Calculated properties

When methoxo(methyl)bis(methylcyclopentadienyl)hafnium adsorbed on a full inhibitor layer of (dimethylamino)trimethylsilane (bound by SiMe3(NMe2) + H* → SiC3H9* + C2H7N; 2.8 per nm²) on a-SiO2 (4.1 OH/nm²) (cell footprint 1.45 nm²) is calculated with rev-vdW-DF2//r2SCAN+rVV10 (remark: not checked against measurements; one patch of a glass that a learned potential made; the slab has a lower form), the non-dissociative adsorption energy (negative if bound) is -0.62 eV. We ran r2SCAN+rVV10 on bis(cyclopentadienyl)dihydridomolybdenum adsorbed on bare W(110) (1.13 nm² cell) (remark: the adsorbed molecule has a nearly broken bond) and found that its non-dissociative adsorption energy (negative if bound) is -5.46 eV. When (ethylcyclopentadienyl)(pyrrolyl)ruthenium adsorbed on β-Si3N4(0001) with 6.0 OH and 6.0 NH per nm² (1.50 nm² cell) is calculated with r2SCAN+rVV10 (remark: not checked against measurements; the slab has a lower form), the non-dissociative adsorption energy (negative if bound) is -1.06 eV. When dicarbonyl(cyclopentadienyl)cobalt adsorbed on a full inhibitor layer of (dimethylamino)trimethylsilane (bound by SiMe3(NMe2) → SiC5H14N* + ½ H2; 1.9 per nm²) on Ru(0001) (clean surface) (cell footprint 1.57 nm²) is calculated with r2SCAN+rVV10 (remark: not checked against measurements; it binds more strongly between the inhibitors), the non-dissociative adsorption energy (negative if bound) is -0.43 eV. We ran rev-vdW-DF2//r2SCAN+rVV10 on H2 adsorbed on a full inhibitor layer of trichloro(propyl)silane (bound by Si(nPr)Cl3 + H* → SiC3H7Cl2* + HCl; 2.7 per nm²) on a-Al2O3 (7.2 OH/nm²) (cell footprint 1.11 nm²) (remark: r2SCAN+rVV10 missed its lab check on layers' densities and losses; one patch of a glass that a learned potential made; the slab has a lower form) and found that its non-dissociative adsorption energy (negative if bound) is -0.12 eV.